{"compound": "monoclinic Au4AgI5", "space_group": "#5", "method": "r2SCAN", "shear modulus [GPa]": 4, "Young's modulus [GPa]": 11}
{"compound": "IrAlSi6", "space_group": "R-3", "method": "r2SCAN", "shear modulus [GPa]": 104, "Young's modulus [GPa]": 248}
{"compound": "triclinic Rb4Th2P6Se18", "space_group": "#2", "method": "r²SCAN+rVV10", "shear modulus [GPa]": 11, "Young's modulus [GPa]": 30}
{"compound": "rhombohedral CuLuO2", "space_group": "#166", "method": "r2SCAN", "shear modulus [GPa]": 40, "Young's modulus [GPa]": 108}
{"compound": "tetragonal Al2GaMg", "space_group": "#123", "method": "r²SCAN+rVV10", "shear modulus [GPa]": 35, "Young's modulus [GPa]": 90}
{"compound": "BaTb2PdO5", "space_group": "Pnma", "method": "PBEsol", "shear modulus [GPa]": 57, "Young's modulus [GPa]": 146}
{"compound": "CaMnNH", "space_group": "P21/m", "method": "r2SCAN", "shear modulus [GPa]": 52, "Young's modulus [GPa]": 130}
{"compound": "rhombohedral ZnYLi4P3", "space_group": "#160", "method": "r²SCAN+rVV10", "shear modulus [GPa]": 56, "Young's modulus [GPa]": 130}
{"compound": "monoclinic PtPdOs2Zr2Hf2Sb4", "space_group": "#5", "method": "r2SCAN", "shear modulus [GPa]": 69, "Young's modulus [GPa]": 181}
{"compound": "B5CN4", "space_group": "I-4", "method": "PBEsol", "shear modulus [GPa]": 295, "Young's modulus [GPa]": 695}
{"compound": "monoclinic Sc6C2O2N", "space_group": "#12", "method": "r2SCAN", "shear modulus [GPa]": 111, "Young's modulus [GPa]": 267}
{"compound": "ZrI2", "space_group": "P63/mmc", "method": "r²SCAN+rVV10", "shear modulus [GPa]": 20, "Young's modulus [GPa]": 50}
{"compound": "ScRh3B", "space_group": "Pm-3m", "method": "r2SCAN", "shear modulus [GPa]": 104, "Young's modulus [GPa]": 268}
{"compound": "tetragonal Mo2W2TlK2O12", "space_group": "#115", "method": "r2SCAN", "shear modulus [GPa]": 123, "Young's modulus [GPa]": 308}
{"compound": "monoclinic In2AgRbTe4", "space_group": "#15", "method": "r2SCAN", "shear modulus [GPa]": 9, "Young's modulus [GPa]": 24}
{"compound": "tetragonal MnNiZnF6", "space_group": "#102", "method": "r²SCAN+U", "shear modulus [GPa]": 36, "Young's modulus [GPa]": 98}
{"compound": "tetragonal Ga2Zn2BaN4", "space_group": "#84", "method": "r2SCAN", "shear modulus [GPa]": 73, "Young's modulus [GPa]": 186}
{"compound": "Cu5TaO6", "space_group": "P-1", "method": "r²SCAN+U", "shear modulus [GPa]": 36, "Young's modulus [GPa]": 98}
{"compound": "rhombohedral Sn4Se3S", "space_group": "#166", "method": "r²SCAN+rVV10", "shear modulus [GPa]": 17, "Young's modulus [GPa]": 43}
{"compound": "trigonal NbTeI", "space_group": "#157", "method": "r²SCAN+rVV10", "shear modulus [GPa]": 18, "Young's modulus [GPa]": 46}
{"compound": "trigonal Al4Zn4MgCaGe4", "space_group": "#164", "method": "r2SCAN", "shear modulus [GPa]": 40, "Young's modulus [GPa]": 99}
{"compound": "NiCo2(AsO4)2", "space_group": "C2/m", "method": "r²SCAN+U", "shear modulus [GPa]": 67, "Young's modulus [GPa]": 176}
{"compound": "monoclinic Au2Zn2CuAgSi2Te8", "space_group": "#3", "method": "r2SCAN", "shear modulus [GPa]": 22, "Young's modulus [GPa]": 57}
{"compound": "SnO2", "space_group": "I4/m", "method": "r²SCAN+rVV10", "shear modulus [GPa]": 33, "Young's modulus [GPa]": 90, "experimental value": "SnO2 (P42/mnm): shear modulus 101.7 GPa, Young's modulus 263 GPa (298 K)"}